ScAsS (P3m1) by DFT (r2SCAN) -> density 4.00 g/cm³, energy above competing phases 94 meV/atom, cohesive energy 4.76 eV/atom, states at Fermi level 0.27 per eV per atom
1T-ZrSe2 (P-3m1) by hybrid DFT (HSE06) -> theoretical band gap 0.96 eV [experimental value: band gap = 1.2 eV]
Ag₂MgSnSe₄ (I4̄) by DFT (r2SCAN) -> formation energy -0.59 eV per atom
Ba₂Ni₂Ir (R3̄m) by r²SCAN+rVV10 -> net magnetic moment 0.00 μB per atom
sodium aurate (NaAuO₂) (P2₁/c) by Boltzmann equation in the hybrid HSE06 -> share of the lattice thermal conductivity that is tunnelling between modes at 300 K by the Boltzmann equation in HSE06 11.81 %, ratio of the lattice thermal conductivity in HSE06 at 300 K in the best direction to that in the worst 2, lattice thermal conductivity in HSE06 at 300 K in the worst direction 1.74 W/(m K), mean width of the phonons, as a share of their frequency, in HSE06 at 300 K 4.7 %, mean lattice thermal conductivity at 300 K by the Boltzmann equation in HSE06 2.45 W/(m K)
ordered In₀.₅Al₀.₅Sb (P4̄m2) by r²SCAN+rVV10 -> volume 31.8 Å³ per atom
TaNb5InSb (Pmm2) by DFT (r2SCAN) -> shear modulus 45 GPa, Young's modulus 124 GPa
Cs2Te (Pnma) by r²SCAN+rVV10 -> formation energy -1.26 eV per atom [experimental value: formation enthalpy = -361.42 kJ/mol (solution calorimetry)]
rubidium tetrafluoroaluminate (RbAlF₄) (P4/mbm) by DFT (r2SCAN) -> formation energy -3.67 eV per atom
Bi₂Al₄O₉ (Pbam) by r²SCAN+rVV10 -> shear modulus 80 GPa, Young's modulus 198 GPa
FeTi₆TaO₁₆ (C2/m) by PBEsol+U, on the structure from r²SCAN+U, of the electrons alone, at long wavelengths -> refractive index 2.766, birefringence 0.235
La3Ga5O12 (Ia-3d), (100) surface by DFT (r2SCAN) (remark: may be polar) -> surface energy 1.74 J/m²
W4SiO12 (C2/c), temperature: 300 by hybrid DFT (HSE06) -> share of the heat-carrying phonons' scattering that is by four-phonon collisions at 300 K by the Boltzmann equation in HSE06 17.7 %, free path beyond which half of the heat is carried at 300 K by the Boltzmann equation in HSE06 28.8 nm
Be₂Si₂C₃ (I4̄m2) by DFT (r2SCAN) -> bulk modulus 221 GPa
AlCrP₂O₂N₄ (Pmc2₁) by hybrid DFT (HSE06) -> theoretical least direct gap 3.82 eV
Ag3Hg (Pm-3m) by DFT (r2SCAN) -> formation energy 0.01 eV per atom
Nb₃PoBr₃Cl₄ (P3m1) by r²SCAN, static, by perturbation theory -> largest static d for like polarisations 198.78 pm/V, powder-averaged static d 81.55 pm/V
HgW₂Se₄ (P3̄m1) by r²SCAN+rVV10 -> formation energy -0.51 eV per atom
perovskite CaNbO₃ by hybrid DFT (HSE06) -> theoretical least direct gap 0.95 eV, density 4.91 g/cm³, energy above competing phases 89 meV/atom
SrN₄ (Pnma) by DFT (r2SCAN) -> bulk modulus 53 GPa
Cu₄Ge (I4/m) by isotropic Eliashberg theory in r²SCAN -> superconducting temperature by isotropic Eliashberg theory in r2SCAN, with any correction for spin-orbit coupling 0.0 K
27R-SiC (R3m) by DFT (r2SCAN) -> electronic permittivity 6.62, lowest optical vibration at Γ 103 cm⁻¹, highest vibration at Γ, with the longitudinal shift 978 cm⁻¹, mean frequency of the polar vibrations 796 cm⁻¹ [experimental value: SiC (phase not stated): electronic permittivity = 6.7 (approximate)]
CaAg5 (F-43m) by DFT-PBEsol -> bulk modulus 85 GPa
BaSr₃Si₂O₈ (P1̄) by DFT (r2SCAN) -> density 4.82 g/cm³, cohesive energy 6.11 eV/atom